Simulation summary

We ran r2SCAN on vacancy-mediated Bi diffusion in titanium (P63/mmc) (substitutional on the Ti site, paired with V_Ti) and found that its magnetic moment of Bi (in the lowest state) is 0 μB, its relaxation volume (in the lowest state) is 0.4 Å³ and its shortest Bi-Ti distance (in the lowest state) is 2.90 Å. When 4H-SiC (P63mc) with V on 2.78% of the C sites (1.3×10²¹ cm⁻³) (periodic array of neutral dopants, site beside 4 Si (hexagonal), at the undoped r2SCAN lattice, site symmetry m, no spin-orbit coupling) is calculated with HSE06 on r2SCAN geometries (remark: not checked against measurements; another form is close in energy, and other methods may prefer it), the computed mean energy of the second-lowest minority-spin impurity band in the gap (above the valence band edge) is 1.00 eV, the computed bottom of the second-lowest minority-spin impurity band in the gap (above the valence band edge) is 0.79 eV, the computed top of the second-lowest minority-spin impurity band in the gap (above the valence band edge) is 1.25 eV, the filling of the second-lowest minority-spin impurity band in the gap is 100 %, the share on V of the second-lowest minority-spin impurity band in the gap is 45 % and the share on V's neighbors of the second-lowest minority-spin impurity band in the gap is 22 %. When a Hf_Y-Al_Y pair in cubic yttria (Ia-3) (charge 0, spin 1/2, on the Y site with 6 O at a mean 2.28 Å and the Y site with 6 O at a mean 2.28 Å, about C1 symmetry, nucleus: Y with 6 O at 2.30 to 2.36 Å, 3.77 Å from the atom with the most spin) is calculated with DD-PBE0 on HSE06 geometries (remark: hardly checked against measurements for such a metal; the orbital term is left out, and may be large; the isotropic part lacks core polarization), the isotropic ⁸⁹Y hyperfine coupling a is -34.4 MHz and the axial ⁸⁹Y hyperfine coupling b (A∥ = a + 2b) is -3.40 MHz. We ran r2SCAN on Al at the Σ5 (210)[001] symmetric tilt grain boundary in fcc Ir (substituting for Ir 2.8 Å from the boundary plane, one solute atom per 0.83 nm²) (remark: this method missed its lab check) and found that its segregation energy from a substitutional site in bulk Ir (negative if bound) is -0.16 eV.